Computed values

We ran DFT-LDA on ZnO (wurtzite), Li content 8.33% and Al content 8.33% of cation sites (zero stress, single Zn$_{40}$Li$_4$Al$_4$O$_{48}$ SQS, monodomain state) (remark: not checked against measurements) and found that its e$_{33}$ is 1.27 C m⁻², its e$_{31}$ is -0.69 C m⁻², its e$_{15}$ is -0.50 C m⁻² and its effective piezoelectric stress coefficient e$_{31}$,f of a clamped film is -1.35 C m⁻². When pyridine adsorbed on bare Mo(110) (1.12 nm² cell) is calculated with transition-state theory on r²SCAN+rVV10, the Arrhenius parameter E$_a$ of molecular desorption at 250 °C is 3.19 eV, the log₁₀ of the Arrhenius prefactor for desorption of the intact molecule, in s⁻¹, at 250 °C is 18.3, the log10 of the molecular desorption rate constant in s⁻¹ at 150 °C is -19.7, the log10 of the molecular desorption rate constant in s⁻¹ at 250 °C is -12.4, the log10 of the molecular desorption rate constant in s⁻¹ at 350 °C is -7.5 and the log10 of the molecular desorption rate constant in s⁻¹ at 450 °C is -4.0.